Calculated properties

GFN1-xTB (tight binding) predicts that Si5 Sn3 (P3m1) has a volume of 25.2 Å³ per atom.

rev-vdW-DF2 gives Ca1 O3 Sn1 Zn1 (P4mm) (external pressure of 1 GPa) a change in volume of -2.898 %.

SevenNet-0 (machine-learned potential) gives rock-salt HfN (-1% strain applied along the [001] axis) (remark: without LO-TO splitting) a highest zone-center phonon of 364 cm⁻¹.

DFT (PBE) gives O2 Pb1 Se1 Zr1 (P4/mmm) (remark: doubtful: it includes the strain energy of another functional's geometry) a formation energy of -1.86 eV per atom.

DFT (PBEsol) gives a two-dimensional crystal of Se1 Sn1 Te1 a mean distance to the nearest neighbour of 2.693 Å, a height between the outermost atoms of 5.505 Å, a lattice constant a of 3.902 Å, a lattice constant b of 6.047 Å and a mean distance from the Sn site to its 6 nearest neighbours of 2.883 Å.

r2SCAN meta-GGA predicts that NaBiTeSe (P3m1) (P3m1 order with 67% unlike pairs) has a calculated band gap of 1.23 eV.

LDA (VWN) predicts that Hf4CN3 (Pm-3m) has a calculated band gap of 0.00 eV.

DFT (PBE) predicts that Al1 As1 Ta1 (C2) (at the lattice parameters of TaGaAs) has a density of states within about 0.2 eV of the Fermi level of 0.469 states/eV per atom.

DFT (PBE) gives Nb1 O8 Ta1 Y2 (C222) (-1.2% strain applied along the [001] axis) a lattice constant a of 5.725 Å, a lattice constant b of 11.15 Å, a lattice constant c of 5.617 Å, a density of 5.371 g/cm³, a mean distance to the nearest neighbour of 2.025 Å and a shortest distance from Y to its first shell of neighbours of 2.160 Å.

PET-OMat-S (machine-learned potential) gives Sb1 Te4 (P4/mcc) (+2.4% biaxial strain parallel to (001)) a volume of 35.6 Å³ per atom.

vdW-DF-C09 predicts that Cr2NbMoN4 (P3m1) (+0.5% biaxial strain in the (0001) plane) has a density of states within about 0.2 eV of the Fermi level of 0.485 states/eV per atom.

r2SCAN meta-GGA predicts that Cr1 Sb1 (Pnma) (external pressure of 10 GPa) (remark: doubtful: it includes the strain energy of another functional's geometry) has an enthalpy relative to the P63/mmc structure of 3.230 meV/atom.

DFT (PBE) predicts that Al1 In2 O6 Y1 (R3) (remark: doubtful) has a hole mass (harmonic mean over directions) of 3.553 m_e.

MACE-MPA-0 (machine-learned potential) gives Ga3P2N (Cmc21) a volume of 17.3 Å³ per atom.

SCAN predicts that Hf3Nb2Se10 (I4/mmm) has a calculated band gap of 0.00 eV.

PBE0@PBE predicts that Al4Te2SeS (P3m1) (+1.6% biaxial strain in the (0001) plane, other dimensions held) has a calculated band gap of 2.18 eV.

Measurements on Nb3Al (Pm-3n) find a density of 7.3 g/cm³ (A15) and a = 5.183 Å (Cr3Si type). DFT (PBEsol) predicts that A15 Nb3Al (Pm-3n) has a density of 7.474 g/cm³, a mean distance to the nearest neighbour of 2.646 Å, a lattice constant a of 5.140 Å and a mean distance from the Al site to its 12 nearest neighbours of 2.874 Å.

DFT (PBE) predicts that Ca3 F8 Zn1 (Cmmm) (remark: doubtful) has a hole mass (harmonic mean over directions) of 3.773 m_e.

DFT (PBE) gives Mg2 Se3 Te1 Zn2 (Fmm2) (+0.75% biaxial strain parallel to (001)) a lattice constant a of 8.498 Å, a lattice constant b of 8.538 Å, a lattice constant c of 11.89 Å, a density of 4.188 g/cm³, a mean distance to the nearest neighbour of 2.554 Å and a shortest distance from Zn to its first shell of neighbours of 2.505 Å.

LDA+SOC gives rock-salt NaBr (Fm-3m) (at 1.5 GPa) an electron effective mass of 0.29 electron masses.

DFT (PBEsol) gives GaAlB2N4 (P3m1) (at 8 GPa) a density of states within about 0.2 eV of the Fermi level of 0.366 states/eV per atom.

PET-OMat-S (machine-learned potential) predicts that B1 In1 P2 (R3m) has a volume of 18.3 Å³ per atom.

DFT (PBEsol) predicts that PtIn2 (Fm-3m) has a density of states within about 0.2 eV of the Fermi level of 0.380 states/eV per atom and a mean Fermi velocity of 11.37 10⁵ m/s.

DFT (PBEsol) gives B31 NiSi (ε_biax = +1.6% in the (001) plane, all other strains zero) a density of states within about 0.2 eV of the Fermi level of 0.266 states/eV per atom and a mean in-plane stress, positive in tension of 6.571 GPa.